1. HfS2 [P21/c]: DFT-PBEsol compression modulus 76 GPa [experimental value: HfS2 (P-3m1): bulk modulus = 31.9 GPa]